Computed values

Compound; Symmetry; Case; Functional; Remark; Result
BaZn4Ga2; Cmmm; -; r²SCAN; -; "Ga quadrupolar coupling magnitude 16.8 MHz; highest pure quadrupole resonance frequency of gallium 8.43 MHz"
C28H30MnN4O8; P-1; -; r2SCAN+rVV10; -; "average volume of nitrogen atoms by Bader partitioning 15.1 Å3; average volume of hydrogen atoms by Bader partitioning 5.4 Å3; average volume of manganese atoms by Bader partitioning 10.0 Å3; average volume of carbon atoms by Bader partitioning 9.8 Å3; average volume of oxygen atoms by Bader partitioning 17.1 Å3"
Tutton salt Rb2Cu(SO4)2·6H2O; -; -; r²SCAN; -; "bulk-to-shear modulus ratio 2.65; longitudinal wave velocity 3.94 km s⁻¹; transverse sound velocity 1.97 km s⁻¹; average acoustic velocity 2.21 km s⁻¹; θD 297 K; minimum lattice thermal conductivity κ_min 0.89 W/mK"
Y2ScIr4Ga3; P-4m2; -; r²SCAN; -; "interband contribution to ε2 at 3 eV 15; interband contribution to ε2 at 5 eV 8.4"
Yb2Fe2O7; Fd-3m; -; r2SCAN+U; -; "μ_Yb -0.88 μ_B; μ_Fe 3.59 μ_B"
CoNiP; P4/nmm; -; r²SCAN; -; "Ni quadrupolar coupling magnitude 8.25 MHz; highest pure quadrupole resonance frequency of nickel 4.13 MHz; principal EFG component Vzz at the P site -2.90 ×10²¹ V/m²; electric field gradient asymmetry η at the phosphorus nucleus 0.00"
WMnAl2; P4mm; -; r²SCAN; metallic, and in good metals electrons carry most of the heat; "bulk-to-shear modulus ratio 1.48; longitudinal wave velocity 6.42 km s⁻¹; transverse sound velocity 3.83 km s⁻¹; average acoustic velocity 4.24 km s⁻¹; θD 529 K; minimum lattice thermal conductivity κ_min 1.4 W/mK"
CsNaThCl6; P-31c; -; r2SCAN+rVV10; -; occupied Cl 3p band center relative to the valence band maximum -0.74 eV
Ba3MgGe2O8; P-3; -; r2SCAN with spin–orbit coupling; -; "energy separation of the spin-split valence bands 0.00 meV; valence-band spin-splitting coefficient α 0.00 eV Å; conduction-band spin splitting 0.00 meV; coefficient α of the linear-in-k spin splitting in the conduction band 0.00 eV Å"
TiO(SO4); Pnma; -; r²SCAN; -; "mean net atomic charge of Ti from Bader analysis 2.42 e; mean net atomic charge of S from Bader analysis 4.18 e; mean net atomic charge of O from Bader analysis -1.32 e"
SrSc2Pt9; R-3m; -; r²SCAN; -; "number of electrons in occupied 3d states per Sc atom 1.7; mean energy of the filled scandium 3d states measured from the Fermi level -2.88 eV; number of electrons in occupied 5d states per Pt atom 9.0; mean energy of the filled platinum 5d states measured from the Fermi level -3.49 eV"
SrCa2Zn3; P4/mmm; -; r²SCAN; -; average volume per atom 25.9 Å³ per atom
Np2O5; C2/c; -; r²SCAN; -; net magnetization 0.00 μB per atom
Ho2NiAs2; P63/mmc; -; r²SCAN; -; "spectral reflectance R(λ) at 450 nm 38 %; spectral reflectance R(λ) at 550 nm 41 %; spectral reflectance R(λ) at 633 nm 41 %; spectral reflectance R(λ) at 650 nm 40 %"
MnHfO4; P2/c; -; r2SCAN+U; -; "mh* (7° from c) 1.7 m_e; hole effective mass along b 7.8 m_e; hole eff. mass (7° from bc-plane normal) 11 m_e"
TmRuB2; Pnma; 99Ru Mössbauer spectrum; r²SCAN; -; "Ru IS vs. Ru metal -0.18 mm/s; ruthenium nuclear quadrupole coupling e²Qq 0.49 mm/s; principal EFG component Vzz at the Ru site 6.35 ×10²¹ V/m²; electric field gradient asymmetry η at the ruthenium nucleus 0.79"
LiMnS2; Pnnm; -; r²SCAN; -; average volume per atom 16.3 Å³ per atom
AcMgIO6; P312; -; r²SCAN; -; "principal EFG component Vzz at the Mg site 0.75 ×10²¹ V/m²; electric field gradient asymmetry η at the magnesium nucleus 0.00; Mg quadrupolar coupling magnitude 3.59 MHz; highest pure quadrupole resonance frequency of magnesium 1.08 MHz; principal EFG component Vzz at the Ac site -27.3 ×10²¹ V/m²; electric field gradient asymmetry η at the actinium nucleus 0.00"
TiTaGe2As2; P4mm; -; r²SCAN; -; Fermi-level density of states 0.22 per eV per atom
CuAu2Zn; I4/mmm; -; r²SCAN; -; "average volume of copper atoms by Bader partitioning 11.2 Å3; average volume of gold atoms by Bader partitioning 19.0 Å3; average volume of zinc atoms by Bader partitioning 10.9 Å3"
AgAu3; I4/mmm; -; r²SCAN; -; "unscreened intraband plasma energy 8.37 eV; lowest principal unscreened plasma frequency 8.29 eV; −ε′/ε″ (633 nm) 6.6; solar absorptivity of the opaque material 19 %; luminous transmittance of a 10 nm thick film 64 %; spectral extent of optical hyperbolicity 0.00 eV"
C15H12ClN3O4; Cc; -; r2SCAN+rVV10; -; E_f -0.12 eV/atom
MgMnGe2O6; C2/c; -; r2SCAN+U; -; "stiffness coefficient c44 75.0 GPa; stiffness coefficient c55 56.8 GPa; stiffness coefficient c66 61.2 GPa; stiffness coefficient c15 22.2 GPa; stiffness coefficient c25 16.9 GPa; stiffness coefficient c35 10.1 GPa"
La12Sn5S28; P1; -; r2SCAN+rVV10; -; "nearest-neighbour Sn–S distance 2.35 Å; nearest-neighbour La–S distance 2.80 Å"
SrFeOSe; Cmc2_1; -; r²SCAN; -; "hole mass along the a-axis 5.5 m_e; hole effective mass along b 50 m_e"
Ba4PdSi3; Pmm2; -; r²SCAN; -; "stiffness coefficient c44 16.4 GPa; stiffness coefficient c55 7.9 GPa; stiffness coefficient c66 18.3 GPa"
CaZn4Ge2; P2/m; -; r²SCAN; -; "interband contribution to ε2 at 0.5 eV 31; interband contribution to ε2 at 0.75 eV 17; interband contribution to ε2 at 1 eV 17; interband contribution to ε2 at 1.25 eV 24; interband contribution to ε2 at 1.5 eV 25; interband contribution to ε2 at 2 eV 26"
PdGa8; I4/mmm; -; r²SCAN; -; "nearest-neighbour Pd–Ga distance 2.70 Å; Ga–Ga nearest-neighbor distance 2.71 Å"
Na6Au2O; Fm-3m; -; r²SCAN; -; "average volume of sodium atoms by Bader partitioning 10.8 Å3; average volume of gold atoms by Bader partitioning 52.5 Å3; average volume of oxygen atoms by Bader partitioning 20.2 Å3"
Zr4GeP2; Cmcm; -; r²SCAN; -; "principal EFG component Vzz at the Ge site 7.68 ×10²¹ V/m²; electric field gradient asymmetry η at the germanium nucleus 0.66; Ge quadrupolar coupling magnitude 36.4 MHz; highest pure quadrupole resonance frequency of germanium 5.84 MHz; principal EFG component Vzz at the P site -1.88 ×10²¹ V/m²; electric field gradient asymmetry η at the phosphorus nucleus 0.33"
Er2ScIn3Te6; C2/m; -; r2SCAN+rVV10; -; average volume per atom 31.8 Å³ per atom
C20H14I2N4O2; P-1; -; r2SCAN+rVV10; -; "average volume of carbon atoms by Bader partitioning 11.2 Å3; average volume of hydrogen atoms by Bader partitioning 5.7 Å3; average volume of oxygen atoms by Bader partitioning 18.0 Å3; average volume of nitrogen atoms by Bader partitioning 14.6 Å3; average volume of iodine atoms by Bader partitioning 45.5 Å3"